HSE06-D3(BJ)//r2SCAN+rVV10 run on periodic bulk crystal of MgCl2 (R-3m), etch reaction MgCl2(s) + C2H6(g) → MgCl(C2H5)(g) + HCl(g) (remark: only r2SCAN+rVV10 has a lab check's verdict) finished: overall reaction energy, normalized per atom removed = 5.11 eV
HSE06-D3(BJ)//r2SCAN+rVV10 run on NiCl2(10-14) with an extra NiCl2 formula unit, reaction Ni* + 2 Cl* + PEt3(g) → NiCl2(PEt3)(g) at the added Ni atom (originally bonded to 4 Cl), 1.44 nm² cell (remark: not checked against measurements; a structure isn't fully relaxed; another spin state is close in energy) finished: overall reaction energy, normalized per atom removed = -0.06 eV
HSE06-D3(BJ)//r2SCAN+rVV10 run on pristine β-Ga2O3(010), reaction Ga* + 3 CH3COOH(g) → Ga vacancy holding 3 H + Ga(CH3COO)3(g) at a top Ga atom (originally bonded to 3 O), 1.37 nm² cell (remark: r2SCAN+rVV10 missed its lab check on which materials etch; the surface is metastable, as it has a lower form) finished: overall reaction energy, normalized per atom removed = -3.40 eV
r2SCAN+rVV10 run on CuCl2 surface with (001) orientation, reaction Cu* + 2 Cl* + pyridine(g) → Cu vacancy + CuCl2(py)(g) (py = pyridine) at a top Cu atom (originally bonded to 4 Cl), 1.67 nm² cell (remark: not checked against measurements; a lower magnetic state may exist) finished: overall reaction energy, normalized per atom removed = 2.06 eV
rev-vdW-DF2//r2SCAN+rVV10 run on periodic bulk crystal of HfF4 (C2/c), etch reaction HfF4(s) + 4 HI(g) → HfI4(g) + 4 HF(g) (remark: only r2SCAN+rVV10 has a lab check's verdict) finished: overall reaction energy, normalized per atom removed = 3.41 eV
ωB97M-V//r2SCAN+rVV10 run on LaF3 surface with (0001) orientation, reaction La* + 3 F* + H2O(g) → La vacancy + LaF2(OH)(g) + HF(g) at a top La atom (originally bonded to 9 F), 1.33 nm² cell (remark: r2SCAN+rVV10 missed its lab check on which materials etch) finished: overall reaction energy, normalized per atom removed = 7.18 eV
RPBE//r2SCAN+rVV10 run on a-HfF4, reaction Hf* + 4 F* + 2 Hacac(g) → Hf vacancy + HfF2(acac)2(g) + 2 HF(g) at a top Hf atom (originally bonded to 6 F), 1.39 nm² cell (remark: r2SCAN+rVV10 missed its lab check on which materials etch; one site of one small amorphous model) finished: overall reaction energy, normalized per atom removed = 0.89 eV
RPBE//r2SCAN+rVV10 run on adsorbate-free In2O3(111) (bixbyite), reaction In* + 3 CH3COOH(g) → In vacancy holding 3 H + In(CH3COO)3(g) at a top In atom (originally bonded to 5 O), 1.78 nm² cell (remark: r2SCAN+rVV10 missed its lab check on which materials etch) finished: overall reaction energy, normalized per atom removed = -0.74 eV
ωB97M-V//r2SCAN+rVV10 run on surface-fluorinated wurtzite ZnO(10-10), θ(F) = 11.9 nm⁻², reaction Zn* + 2 F* + CH3CN(g) → Zn vacancy + ZnF2(CH3CN)(g) at a top Zn atom (originally bonded to 4 F and 1 O), 1.34 nm² cell (remark: not checked against measurements; the surface is metastable, as it has a lower form) finished: overall reaction energy, normalized per atom removed = 2.03 eV
rev-vdW-DF2//r2SCAN+rVV10 run on periodic bulk crystal of YF3 (Pnma), etch reaction YF3(s) + 3 C2H6(g) → Y(C2H5)3(g) + 3 HF(g) (remark: only r2SCAN+rVV10 has a lab check's verdict) finished: overall reaction energy, normalized per atom removed = 12.16 eV
ωB97M-V//r2SCAN+rVV10 run on fluorinated m-HfO2(-111) with 18.3 F/nm², reaction Hf* + 4 F* + H(Me2amd)(g) → Hf vacancy + HfF3(Me2amd)(g) + HF(g) (Me2amd = N,N'-dimethylacetamidinate) at a top Hf atom (originally bonded to already come out onto the surface, 6.3 Å from its site, and has 6 F), in a rebuilt form of the surface, 1.31 nm² cell (remark: r2SCAN+rVV10 missed its lab check on which materials etch; the surface has many rebuilt forms, and lower ones may exist; the surface is metastable, as it has a lower form) finished: overall reaction energy, normalized per atom removed = 3.09 eV
RPBE//r2SCAN+rVV10 run on (110) face of rutile SnO2 without adsorbates, reaction Sn* + 4 CH3OH(g) → Sn vacancy holding 4 H + Sn(OCH3)4(g) at a top Sn atom (originally bonded to 5 O), 1.29 nm² cell (remark: r2SCAN+rVV10 missed its lab check on which materials etch; sensitive to the slab's thickness) finished: overall reaction energy, normalized per atom removed = -0.13 eV
rev-vdW-DF2//r2SCAN+rVV10 run on InF3 surface with (01-12) orientation, reaction In* + 3 F* + 3 H2(g) → In vacancy + InH3(g) + 3 HF(g) at a top In atom (originally bonded to 6 F), 1.17 nm² cell (remark: r2SCAN+rVV10 missed its lab check on which materials etch) finished: overall reaction energy, normalized per atom removed = 5.55 eV
HSE06-D3(BJ)//r2SCAN+rVV10 run on LiF surface with (100) orientation, reaction Li* + F* + HBr(g) → Li vacancy + LiBr(g) + HF(g) at a top Li atom (originally bonded to 5 F), 1.18 nm² cell (remark: r2SCAN+rVV10 missed its lab check on which materials etch) finished: overall reaction energy, normalized per atom removed = 3.67 eV
ωB97M-V//r2SCAN+rVV10 run on ZnF2 surface with (110) orientation, reaction Zn* + 2 F* + Ga(NMe2)3(g) → Zn vacancy + ZnF(NMe2)(g) + GaF(NMe2)2(g) at a top Zn atom (originally bonded to 5 F), 1.65 nm² cell (remark: r2SCAN+rVV10 missed its lab check on which materials etch) finished: overall reaction energy, normalized per atom removed = 3.74 eV
ωB97M-V//r2SCAN+rVV10 run on fluorinated monoclinic HfO2(-111), with 18.3 F per nm², reaction Hf* + 4 F* + 4 HCl(g) → Hf vacancy + HfCl4(g) + 4 HF(g) at a top Hf atom (originally bonded to already come out onto the surface, 6.3 Å from its site, and has 6 F), in a rebuilt form of the surface, 1.31 nm² cell (remark: r2SCAN+rVV10 missed its lab check on which materials etch; the surface has many rebuilt forms, and lower ones may exist; the surface is metastable, as it has a lower form) finished: overall reaction energy, normalized per atom removed = 3.70 eV
r2SCAN+rVV10 run on periodic bulk crystal of Cu2O (Pn-3m), etch reaction 1/2 Cu2O(s) + Hacac(g) → Cu(acac)(g) + 0.5 H2O(g) finished: overall reaction energy, normalized per atom removed = 2.02 eV
r2SCAN+rVV10 run on β-ZrF4(-111), reaction Zr* + 4 F* + 3 Hhfac(g) → Zr vacancy + ZrF(hfac)3(g) + 3 HF(g) at a top Zr atom (originally bonded to 6 F), 1.80 nm² cell (remark: this method missed its lab check on which materials etch) finished: overall reaction energy, normalized per atom removed = 2.23 eV
HSE06-D3(BJ)//r2SCAN+rVV10 run on LaCl3 surface with (10-10) orientation, reaction La* + 3 Cl* + CO(g) → La vacancy + LaCl3(CO)(g) at a top La atom (originally bonded to 8 Cl), 1.96 nm² cell (remark: not checked against measurements) finished: overall reaction energy, normalized per atom removed = 4.61 eV
RPBE//r2SCAN+rVV10 run on α-AlF3(01-12) decorated with a single added AlF3 unit, reaction Al* + 3 F* + 3 H2(g) → AlH3(g) + 3 HF(g) at the added Al atom (originally bonded to 5 F), 1.92 nm² cell (remark: r2SCAN+rVV10 missed its lab check on which materials etch) finished: overall reaction energy, normalized per atom removed = 6.61 eV
rev-vdW-DF2//r2SCAN+rVV10 run on fluorinated (111)-oriented slab of bixbyite Y2O3 with 3.1 × 10¹⁴ fluorine atoms per cm², reaction Y* + 3 F* + 3 Hacac(g) → Y vacancy + Y(acac)3(g) + 3 HF(g) at a top Y atom (originally bonded to 3 O and 3 F), 1.94 nm² cell (remark: r2SCAN+rVV10 missed its lab check on which materials etch) finished: overall reaction energy, normalized per atom removed = 6.74 eV
r2SCAN+rVV10 run on fluorinated α-Al2O3 (0001) surface with an F coverage of 10.2 nm⁻², reaction Al* + 3 F* + 3 HCl(g) → Al vacancy + AlCl3(g) + 3 HF(g) at a top Al atom (originally bonded to 3 F and 3 O), in a rebuilt form of the surface, 1.37 nm² cell (remark: this method missed its lab check on which materials etch; the starting site has a lower form; the surface has many rebuilt forms, and lower ones may exist) finished: overall reaction energy, normalized per atom removed = 5.40 eV
HSE06-D3(BJ)//r2SCAN+rVV10 run on a-AlOF, reaction Al* + 3 F* + 3 HI(g) → Al vacancy + AlI3(g) + 3 HF(g) at a top Al atom (originally bonded to 4 F and 2 O), in a rebuilt form of the surface, 1.39 nm² cell (remark: r2SCAN+rVV10 missed its lab check on which materials etch; one site of one small amorphous model) finished: overall reaction energy, normalized per atom removed = 5.83 eV
ωB97M-V//r2SCAN+rVV10 run on bulk ZnCl2 (Pna21), etch reaction ZnCl2(s) + NMe3(g) → ZnCl2(NMe3)(g) (remark: only r2SCAN+rVV10 has a lab check's verdict) finished: overall reaction energy, normalized per atom removed = 0.45 eV
r2SCAN+rVV10 run on bulk-phase Ir (Fm-3m), etch reaction Ir(s) + Hacac(g) → Ir(acac)(g) + 0.5 H2(g) finished: overall reaction energy, normalized per atom removed = 5.80 eV
r2SCAN+rVV10 run on adsorbate-free MgO(100), reaction Mg* + 2 CH3OH(g) → Mg vacancy holding 2 H + Mg(OCH3)2(g) at a top Mg atom (originally bonded to 5 O), 1.41 nm² cell (remark: this method missed its lab check on which materials etch) finished: overall reaction energy, normalized per atom removed = 2.83 eV
rev-vdW-DF2//r2SCAN+rVV10 run on periodic bulk crystal of ScF3 (Pm-3m), etch reaction ScF3(s) + 2 CH3OH(g) → ScF(OCH3)2(g) + 2 HF(g) (remark: only r2SCAN+rVV10 has a lab check's verdict) finished: overall reaction energy, normalized per atom removed = 4.25 eV
HSE06-D3(BJ)//r2SCAN+rVV10 run on fluorinated anatase TiO2(101), with 10.3 F per nm², reaction Ti* + 4 F* + 4 Hacac(g) → Ti vacancy + Ti(acac)4(g) + 4 HF(g) at a top Ti atom (originally bonded to 4 O and 2 F), 1.16 nm² cell (remark: r2SCAN+rVV10 missed its lab check on which materials etch) finished: overall reaction energy, normalized per atom removed = 5.30 eV
ωB97M-V//r2SCAN+rVV10 run on CoCl2 surface with (10-14) orientation, reaction Co* + 2 Cl* + H2(g) → Co vacancy + CoHCl(g) + HCl(g) at a top Co atom (originally bonded to 5 Cl), 1.49 nm² cell (remark: r2SCAN+rVV10 missed its lab check on which materials etch; a structure isn't fully relaxed) finished: overall reaction energy, normalized per atom removed = 4.68 eV
r2SCAN+rVV10 run on Ru(0001) with one atom added on the surface, reaction Ru* + Hhfac(g) → Ru(hfac)(g) + 0.5 H2(g) at the added Ru atom (originally bonded to 3 Ru), 1.57 nm² cell (remark: not checked against measurements; another spin state is close in energy) finished: overall reaction energy, normalized per atom removed = 3.12 eV
HSE06-D3(BJ)//r2SCAN+rVV10 run on bulk MnCl2 (R-3m), etch reaction MnCl2(s) + CH4(g) → MnCl(CH3)(g) + HCl(g) (remark: only r2SCAN+rVV10 has a lab check's verdict) finished: overall reaction energy, normalized per atom removed = 4.44 eV
rev-vdW-DF2//r2SCAN+rVV10 run on bulk-phase Co (P63/mmc), etch reaction Co(s) + 4 PF3(g) → Co(PF3)4(g) (remark: only r2SCAN+rVV10 has a lab check's verdict; a structure isn't fully relaxed) finished: overall reaction energy, normalized per atom removed = -1.17 eV